Simulation summary

Compound & System & Theory & Remark & Result \\
\hline
La–Si co-doped polar o-phase Hf0.5Zr0.5O2 (Pca2_1) with La on 12.5% and Si on 6.25% of cation sites, compensated by vacancies on 3.12% of O sites & stress-free, Hf13Zr13La4Si2O62 SQS supercell, one configuration & GGA-PBEsol & - & average clamped static dielectric constant 27.0; static dielectric constant for E ∥ a (long axis), clamped cell 26.5; ε22(0), electronic plus ionic, at fixed strain 25.5; low-frequency dielectric constant along [001], the polar axis, at constant strain 28.8 \\
Si-doped rutile TiO2 (1 Si replacing Ti in 8 formula units) & monodomain Cm phase, (110) film epitaxially constrained to the MoO2 lattice, ideal rutile frame with a ≤ b, fixed strain, T = 0 K & LDA & the same calculation in r2SCAN+rVV10 missed its lab check; for one orientation of the dopants; the cell is polar, so this may be a frozen ferroelectric's response; undoped rutile TiO2 comes out much too soft & directionally averaged static relative permittivity εr 56.3; static out-of-plane permittivity 61.0; static dielectric constant along a 49.7; static permittivity in the b direction 49.7; static relative permittivity along the c axis 69.5 \\
rutile TiO2 with 2 Al for Ti and 1 O vacancy in 16 formula units & lowest arrangement found, (001) film at +2% biaxial strain, space group Cm, the ideal rutile cell's axes a ≤ b, single domain at 0 K and fixed strain & GGA-PBEsol & the same calculation in r2SCAN+rVV10 missed its lab check; the rutile cell can't hold a distortion that may lower it; a very soft mode makes the permittivity uncertain normal to the film; the cell is polar, so this may be a frozen ferroelectric's response; undoped rutile TiO2 comes out much too soft & directionally averaged static relative permittivity εr 275; static out-of-plane permittivity 281; static dielectric constant along a 271; static permittivity in the b direction 271; static relative permittivity along the c axis 281 \\
SrTiO3 in the perovskite structure with 1 H_i and 1 Ti-site In per 8 f.u. & most favorable arrangement found, cell and ions relaxed, space group P1, pseudo-cubic axes with a ≤ b ≤ c, monodomain fixed-strain response at 0 K & LDA & the same calculation in r2SCAN+rVV10 missed its lab check; the cell is polar, so this may be a frozen ferroelectric's response; omits the quantum motion that keeps real SrTiO3 non-polar & directionally averaged static relative permittivity εr 78.5; static dielectric constant along a 76.1; static permittivity in the b direction 109; static relative permittivity along the c axis 50.5 \\
Hf0.5Zr0.5O2 (Pca2₁) doped with Ge at 9.38% of the cation sublattice & stress-free, Zr15Hf14Ge3O64 SQS supercell, one configuration & r²SCAN+rVV10 & - & average clamped static dielectric constant 26.3; static dielectric constant for E ∥ a (long axis), clamped cell 19.4; ε22(0), electronic plus ionic, at fixed strain 29.1; low-frequency dielectric constant along [001], the polar axis, at constant strain 30.5 \\
anatase TiO2 & (101) film at -3% biaxial strain, space group C2/m, the ideal anatase cell's axes, single domain at 0 K and fixed strain & LDA & the same calculation in r2SCAN+rVV10 missed its lab check & directionally averaged static relative permittivity εr 37.4; static out-of-plane permittivity 55.2; static dielectric constant along a 53.6; static permittivity in the b direction 34.5; static relative permittivity along the c axis 24.0 \\
Sn-doped monoclinic Hf0.5Zr0.5O2 (P21/c) with 6.25% of cation sites doped and uncompensated O vacancies on 1.56% of O sites & stress-free, Hf15Zr15Sn2O63 SQS supercell, one configuration & GGA-PBEsol & not checked against measurements & average clamped static dielectric constant 20.2; one third of the trace of the optical dielectric tensor 5.26; lowest eigenvalue of the clamped static dielectric tensor 16.5; intermediate principal clamped static permittivity ε^S 21.0; ε_max^S (static, largest principal value) 23.0 \\
Co-doped tetragonal (P42/nmc) ZrO2 with Co on 3.12% of cation sites and compensating vacancies on 1.56% of O sites & stress-free, Zr31CoO63 SQS supercell, one configuration & r²SCAN+rVV10 & this method missed its lab check & average clamped static dielectric constant 47.6; lowest eigenvalue of the clamped static dielectric tensor 19.2; intermediate principal clamped static permittivity ε^S 59.9; ε_max^S (static, largest principal value) 63.8 \\
polar o-Hf0.5Zr0.5O2 co-doped with cation-site Nb (6.25%) and anion-site N (3.12%) & stress-free, Hf15Zr15Nb2O62N2 SQS supercell, one configuration & r²SCAN+rVV10 & - & average clamped static dielectric constant 24.2; static dielectric constant for E ∥ a (long axis), clamped cell 20.5; ε22(0), electronic plus ionic, at fixed strain 26.1; low-frequency dielectric constant along [001], the polar axis, at constant strain 26.1 \\
Al-doped polar orthorhombic (Pca2_1) ZrO2 with Al on 6.25% of cation sites, compensating vacancies on 1.56% and uncompensated vacancies on 3.12% of the O sites & stress-free, Zr30Al2O61 SQS supercell, one configuration & LDA & not checked against measurements & average clamped static dielectric constant 26.3; one third of the trace of the optical dielectric tensor 6.12; static dielectric constant for E ∥ a (long axis), clamped cell 21.4; ε22(0), electronic plus ionic, at fixed strain 27.3; low-frequency dielectric constant along [001], the polar axis, at constant strain 30.3 \\
Ba-doped tetragonal (P42/nmc) HfO2 with Ba on 3.12% of cation sites and compensating vacancies on 1.56% of O sites & stress-free, Hf31BaO63 SQS supercell, one configuration & HSE & the same calculation in r2SCAN+rVV10 missed its lab check; the tetragonal cell is distorted, and is tetragonal only on average & average clamped static dielectric constant 33.9; lowest eigenvalue of the clamped static dielectric tensor 26.7; intermediate principal clamped static permittivity ε^S 32.5; ε_max^S (static, largest principal value) 42.4 \\
tetragonal (P42/nmc) HfO2 with Si on 3.12% of the cation sites & stress-free, one quasi-random Hf31SiO64 cell & r²SCAN+rVV10 & this method missed its lab check; the cell is held, and may deform if free; functionals disagree widely & average clamped static dielectric constant 67.8; lowest eigenvalue of the clamped static dielectric tensor 18.1; intermediate principal clamped static permittivity ε^S 91.2; ε_max^S (static, largest principal value) 94.1 \\
tetragonal (P42/nmc) HfO2 with Mg on 3.12% of the cation sites and compensating vacancies on 1.56% of the O sites & clamped to the polar phase's (111) plane at -2% biaxial strain, in its own lowest orientation, one quasi-random Hf31MgO63 cell & GGA-PBEsol & the same calculation in r2SCAN+rVV10 missed its lab check; the tetragonal cell is distorted, and is tetragonal only on average; linear only in small fields & average clamped static dielectric constant 37.5; static relative permittivity perpendicular to the film plane, strain held fixed, 4-fold axis inclined about 55° to the normal 39.8; lowest eigenvalue of the clamped static dielectric tensor 19.4; intermediate principal clamped static permittivity ε^S 44.5; ε_max^S (static, largest principal value) 48.6 \\
m-phase Hf0.5Zr0.5O2 (P21/c) with a germanium content of 6.25% of all cations & +1% biaxial strain relative to the polar phase's (001) plane, lowest-energy orientation for this phase, one Hf15Zr15Ge2O64 SQS cell & LDA & not checked against measurements & average clamped static dielectric constant 18.2; clamped out-of-plane static permittivity, with the long and twofold axes both in the film plane 21.1; one third of the trace of the optical dielectric tensor 5.10; lowest eigenvalue of the clamped static dielectric tensor 15.3; intermediate principal clamped static permittivity ε^S 18.1; ε_max^S (static, largest principal value) 21.1 \\
m-phase ZrO2 (P21/c) with a tin content of 12.5% of all cations & stress-free, Zr28Sn4O64 SQS supercell, one configuration & HSE & - & average clamped static dielectric constant 19.5; lowest eigenvalue of the clamped static dielectric tensor 15.9; intermediate principal clamped static permittivity ε^S 20.0; ε_max^S (static, largest principal value) 22.8 \\
monoclinic P21/c Hf0.5Zr0.5O2 with 9.38% cation-site Ba doping and 4.69% of O sites vacant for charge compensation & stress-free, Zr15Hf14Ba3O61 SQS supercell, one configuration & r²SCAN+rVV10 & - & average clamped static dielectric constant 19.8; lowest eigenvalue of the clamped static dielectric tensor 16.6; intermediate principal clamped static permittivity ε^S 21.0; ε_max^S (static, largest principal value) 21.9 \\
monoclinic P21/c HfO2 with 12.5% cation-site Al doping and 3.12% of O sites vacant for charge compensation & +2% biaxial strain relative to the polar phase's (111) plane, lowest-energy orientation for this phase, one Hf28Al4O62 SQS cell & LDA & not checked against measurements; the monoclinic phase is strongly distorted & average clamped static dielectric constant 25.5; static permittivity normal to the film at fixed strain, with its long axis at about 55° to the film's normal, its twofold axis at about 55° to the film's normal and the normal within its acute angle 18.7; one third of the trace of the optical dielectric tensor 4.71; lowest eigenvalue of the clamped static dielectric tensor 16.2; intermediate principal clamped static permittivity ε^S 21.8; ε_max^S (static, largest principal value) 38.5 \\
perovskite CaTiO3 with 4 La for Ca and 4 Al for Ti in 8 formula units & one quasi-random cell, stress-free, space group P1, pseudocubic axes a ≤ b ≤ c, single domain at 0 K and fixed strain & r²SCAN+rVV10 with PBEsol's Born charges and ε∞ & this method missed its lab check; the perovskite cell's tilts and polarity may come from its cation order; r2SCAN+rVV10 overestimates undoped CaTiO3's permittivity & directionally averaged static relative permittivity εr 44.2; static dielectric constant along a 45.6; static permittivity in the b direction 39.6; static relative permittivity along the c axis 47.3 \\
monoclinic P21/c ZrO2 with 3.12% cation-site Mg doping and 1.56% of O sites vacant for charge compensation & 0% biaxial strain relative to the polar phase's (001) plane, lowest-energy orientation for this phase, one Zr31MgO63 SQS cell & LDA & not checked against measurements & average clamped static dielectric constant 18.9; out-of-plane static permittivity at fixed strain, long axis along the film normal and twofold axis in plane 15.9; one third of the trace of the optical dielectric tensor 5.23; lowest eigenvalue of the clamped static dielectric tensor 15.8; intermediate principal clamped static permittivity ε^S 20.2; ε_max^S (static, largest principal value) 20.9 \\
Hf0.25Zr0.75O2 (Pca2₁) doped with Ce at 6.25% of the cation sublattice & stress-free, Zr23Hf7Ce2O64 SQS supercell, one configuration & r²SCAN & - & average clamped static dielectric constant 26.1; static dielectric constant for E ∥ a (long axis), clamped cell 22.2; ε22(0), electronic plus ionic, at fixed strain 28.0; low-frequency dielectric constant along [001], the polar axis, at constant strain 28.0 \\
Hf0.5Zr0.5O2 (Pca2₁) doped with Si at 6.25% of the cation sublattice & stress-free, Hf15Zr15Si2O64 SQS supercell, one configuration & LDA & - & average clamped static dielectric constant 25.1; static dielectric constant for E ∥ a (long axis), clamped cell 19.1; ε22(0), electronic plus ionic, at fixed strain 27.6; low-frequency dielectric constant along [001], the polar axis, at constant strain 28.5 \\
Hf0.5Zr0.5O2 (Pca2₁) doped with Ce at 6.25% of the cation sublattice & (111) thin film under +2% biaxial strain, one quasirandom Hf15Zr15Ce2O64 supercell & LDA & not checked against measurements & average clamped static dielectric constant 26.4; film k value (static, out-of-plane, fixed strain) 25.1; one third of the trace of the optical dielectric tensor 5.49; static dielectric constant for E ∥ a (long axis), clamped cell 22.5; ε22(0), electronic plus ionic, at fixed strain 28.8; low-frequency dielectric constant along [001], the polar axis, at constant strain 27.9 \\
monoclinic P21/c ZrO2 with 6.25% cation-site Tb doping and 1.56% of O sites vacant for charge compensation & stress-free, Zr30Tb2O63 SQS supercell, one configuration & HSE & - & average clamped static dielectric constant 19.1; lowest eigenvalue of the clamped static dielectric tensor 16.5; intermediate principal clamped static permittivity ε^S 19.5; ε_max^S (static, largest principal value) 21.2 \\
Ga- and Nb-codoped o-Hf0.5Zr0.5O2 (Pca2₁), Ga at 12.5% and Nb at 12.5% of the cation sublattice & stress-free, Hf12Zr12Ga4Nb4O64 SQS supercell, one configuration & LDA & - & average clamped static dielectric constant 25.6; static dielectric constant for E ∥ a (long axis), clamped cell 20.9; ε22(0), electronic plus ionic, at fixed strain 28.2; low-frequency dielectric constant along [001], the polar axis, at constant strain 27.7 \\